Computed values

When EuFr2F4 in I4/mmm, #139 is calculated with DFT (r2SCAN), the Fr-site Vzz is -9.77 ×10²¹ V/m², the electric field gradient asymmetry η at the francium nucleus is 0.00, the Eu-site Vzz is -2.55 ×10²¹ V/m², the electric field gradient asymmetry η at the europium nucleus is 0.00, the absolute value of the nuclear quadrupole coupling constant of europium is 55.6 MHz and the maximum europium nuclear quadrupole resonance (NQR) frequency is 16.7 MHz.
We ran r2SCAN shifted to the HSE06 gap+SOC on Cs2U2O7 in C2/m and found that its direct-transition absorption onset at α = 1 × 10⁴ cm⁻¹ is 3.06 eV, its calculated absorption onset relative to the band gap is 0.07 eV, its direct-transition absorption onset at α = 10 × 10⁴ cm⁻¹ is 3.91 eV, its direct absorption coefficient at 589 nm is 0.00 per μm and its theoretical maximum power conversion efficiency of a 0.5 μm thick solar cell from direct absorption is 3.3 %.
We ran r2SCAN+rVV10 shifted to the HSE06 gap on YKCs2As2 in Ibam, #72 and found that its n (E ∥ a, λ = 589 nm) is 2.69, its RI at 589 nm (along b) is 2.86 and its RI at 589 nm (along c) is 3.01.
We ran DFT (r2SCAN) on Pd4P in Pm, #6 and found that its average partial charge on palladium by Bader partitioning is -0.04 e and its average partial charge on phosphorus by Bader partitioning is 0.18 e.
We ran r2SCAN+rVV10 on CsZnScTe2Se in Cmcm and found that its E_form is -1.31 eV per atom.
When ZnYSbO in P4/nmm, #129 is calculated with hybrid DFT (HSE06), the calculated Eg^dir is 1.20 eV, the calculated E_gap with SO coupling is 0.64 eV and the calculated direct band gap with SOC is 0.97 eV.
When V2AmEuO8 in I-4m2, #119 is calculated with DFT (r2SCAN), the average partial charge on europium by Bader partitioning is 2.11 e, the average partial charge on americium by Bader partitioning is 2.32 e, the average partial charge on vanadium by Bader partitioning is 2.26 e and the average partial charge on oxygen by Bader partitioning is -1.12 e.
When TaRu3Ca2Ba6O18 in Cm, #8 is calculated with r2SCAN shifted to the HSE06 gap, the calculated absorption onset relative to the band gap is 0.20 eV, the direct-transition absorption onset at α = 10 × 10⁴ cm⁻¹ is 3.04 eV, the direct absorption coefficient at 589 nm is 0.00 per μm and the theoretical maximum power conversion efficiency of a 0.5 μm thick solar cell from direct absorption is 6.7 %.
When GaInBa2O5 in Imma, #74 is calculated with DFT (r2SCAN), the Ga–O nearest-neighbor distance is 1.82 Å, the In–O nearest-neighbor distance is 2.14 Å and the Ba–O nearest-neighbor distance is 2.63 Å.
We ran r2SCAN+U on VCdO3 in Pnma, #62 and found that its E above hull is 0.0 meV/atom and its calculated density is 5.22 g cm⁻³.
When UCoKSe3 in Cmcm, #63 is calculated with r2SCAN+rVV10, the E_form is -1.25 eV per atom.
When Cr3TiGe2C2 in P3m1, #156 is calculated with DFT (r2SCAN), the absorption cross section per particle volume (C_abs/V) for a small sphere immersed in water, 400 to 700 nm is 12 μm²/μm³ and the absorption cross section per particle volume (C_abs/V) for a small sphere immersed in water, 700 to 1350 nm is 4.7 μm²/μm³.
When LaPd9Sn2 in P4/mmm is calculated with DFT (r2SCAN), the Pd–Sn nearest-neighbor distance is 2.80 Å, the nearest-neighbour Pd–Pd distance is 2.81 Å and the La–Pd nearest-neighbor distance is 2.90 Å.
We ran r2SCAN+rVV10 on Tl4PoO in P21/m, #11 and found that its Tl–O nearest-neighbor distance is 2.29 Å and its Tl–Po nearest-neighbor distance is 3.22 Å.
We ran r2SCAN+rVV10 on SrSiS3 in P21/c, #14 and found that its Si–S nearest-neighbor distance is 2.06 Å and its Sr–S nearest-neighbor distance is 2.96 Å.
When Ba5TiN4F2 in Amm2 is calculated with DFT (r2SCAN), the E above hull is 83 meV/atom, the atomization energy per atom is 4.74 eV per atom and the calculated density is 5.44 g cm⁻³.